{"formula": "AuBaO2", "sg": "P63/mmc", "xc": "MACE-MPA-0 (machine-learned potential)", "ΔHf [eV/atom]": -1.52}
{"formula": "Mo2Pt2Ta3Ti", "sg": "I4mm", "xc": "OFR2", "remark": "doubtful: it includes the strain energy of another functional's geometry", "ΔHf [eV/atom]": -0.45}
{"formula": "Bi5Sn2Sr4", "sg": "P2/m", "xc": "HSE06", "remark": "doubtful: it includes the strain energy of another functional's geometry", "ΔHf [eV/atom]": -0.63}
{"formula": "Pb5S4Se4Sn3", "sg": "Pmm2", "xc": "r²SCAN", "ΔHf [eV/atom]": -0.57}
{"formula": "Bi2InSe4", "sg": "R-3m", "case": "atomically thin sheet, 1 layer", "xc": "r2SCAN+D4+SOC", "ΔHf [eV/atom]": -0.35}
{"formula": "RhS3Sb", "sg": "P21/m", "case": "atomically thin sheet, 1 layer", "xc": "LDA", "remark": "doubtful: it includes the strain energy of another functional's geometry", "ΔHf [eV/atom]": -0.45}
{"formula": "Cd3Se5TeZn3", "sg": "Cm", "xc": "PBEsol", "ΔHf [eV/atom]": -0.55}
{"formula": "Mg4SeSTe2", "sg": "I-4", "xc": "HSE06", "ΔHf [eV/atom]": -1.24}
{"formula": "Sc4IrNi2", "sg": "R-3m", "xc": "r²SCAN", "ΔHf [eV/atom]": -0.61}
{"formula": "AlLa3O", "sg": "Cmcm", "xc": "r²SCAN", "ΔHf [eV/atom]": -1.37}
{"formula": "ordered Hf0.5Zr0.5N", "sg": "P321", "xc": "HSE06", "remark": "doubtful: it includes the strain energy of another functional's geometry", "ΔHf [eV/atom]": -1.59}
{"formula": "MgNiO4Zn2", "sg": "Cmmm", "xc": "HSE06", "ΔHf [eV/atom]": -1.77}